First-principles data

zinc blende MgSe in F-43m
functional: r2SCAN+rVV10
crystallographic density Dx: 3.29 g/cm3
ΔE vs. competing phases: 24 meV/atom
cohesive energy per atom: 3.71 eV/atom
lab value: MgSe (cubic): density 4.2 g/cm³; MgSe (phase not stated): cohesive energy 662 kJ/mol (heats of formation)

monoclinic intermetallic FeCo4Ga in C2/m, (11-2) facet
functional: r2SCAN meta-GGA
workfunction: 4.73 eV

monoclinic lithium zinc tin sulfide Li2ZnSnS4 in Pc
functional: HSE06 hybrid DFT
lattice thermal conductivity along the most conductive direction at 300 K from the Boltzmann transport equation with HSE06: 8.86 W m-1 K-1

monoclinic intermetallic Fe3Al8 in C2/c
functional: r2SCAN, from the optical spectrum
ħω_p (Drude): 1.55 eV

cubic lanthanum zirconium oxide La3ZrO in Pm-3m
functional: r2SCAN+rVV10
crystallographic density Dx: 6.68 g/cm3
ΔE vs. competing phases: 86 meV/atom
cohesive energy per atom: 5.45 eV/atom
total DOS at the Fermi energy: 0.95 per eV per atom

ScPtGa in Pnma
functional: r2SCAN+rVV10
incompressibility: 138 GPa

orthorhombic niobium chromium carbide Nb2Cr2C3 in Cmcm
functional: r2SCAN meta-GGA
average volume per atom: 10.8 Å^3/atom

MnV2O5 in Cmcm
functional: r2SCAN+U
crystallographic density Dx: 4.30 g/cm3
ΔE vs. competing phases: 24 meV/atom

tetragonal intermetallic PdCu8 in I4/mmm
functional: r2SCAN meta-GGA
net spin moment: 0.00 Bohr magnetons per atom

tetragonal calcium zinc manganese oxide Ca6ZnMnO8 in P4/mmm
functional: r2SCAN+U
E_f: -2.86 eV/atom

CaPd4Te2 in P42/mnm, compare: mixture
functional: RPBE
bandgap computed using the RPBE functional: 0.00 eV

Mn2Fe3Pb in I41/amd
functional: r2SCAN meta-GGA
crystallographic density Dx: 8.99 g/cm3
ΔE vs. competing phases: 260 meV/atom
cohesive energy per atom: 3.62 eV/atom
total DOS at the Fermi energy: 0.52 per eV per atom